Q: What does PBE+U give for Y₂NiBiO₇ in Imma?
A: The formation energy per atom is -2.47 eV atom⁻¹.

Q: What does MACE-MPA-0 (machine-learned potential) give for LiCuS₂ in Pnnm?
A: The formation energy per atom is -0.52 eV atom⁻¹.

Q: What does PW91 give for Pd₃NiGeSi₃ in Pm?
A: The formation energy per atom is -0.43 eV atom⁻¹.

Task: estimate the rSCAN result for CoAgCu₂ in R-3m (remark: doubtful: it includes the strain energy of another functional's geometry).
Answer: formation energy per atom 0.21 eV atom⁻¹

Task: estimate the PW91 result for Pd₃Te in Fm-3m.
Answer: formation energy per atom -0.21 eV atom⁻¹

Task: estimate the r²SCAN+D3(BJ)-ATM result for Ga₂NP in P3m1.
Answer: formation energy per atom -0.03 eV atom⁻¹

Q: What does DFT-PBEsol give for CdPbH₃F₃ in Pmmm?
A: The formation energy per atom is -0.73 eV atom⁻¹.

Task: estimate the SCAN result for GeInSbS4 in I-4m2 (remark: doubtful: it includes the strain energy of another functional's geometry).
Answer: formation energy per atom -0.31 eV atom⁻¹

Q: What does DFT-PBE give for ordered AlSe₀.₅S₀.₅ in Pmn2₁?
A: The formation energy per atom is -0.73 eV atom⁻¹.

Q: What does DFT (r2SCAN) give for B2 AuZn in Pm-3m?
A: The formation energy per atom is -0.22 eV atom⁻¹.
When AuZn (Pm-3m) is measured, the formation enthalpy is -46.1 kJ/mol (298 K).

Q: What does DFT-PBE give for ordered Hf₀.₅Ti₀.₅S₂ in Pmmn?
A: The formation energy per atom is -1.39 eV atom⁻¹.

Task: estimate the SevenNet-l3i5+D3(BJ) (machine-learned potential) result for MgZn2O3 in Cm.
Answer: formation energy per atom -1.87 eV atom⁻¹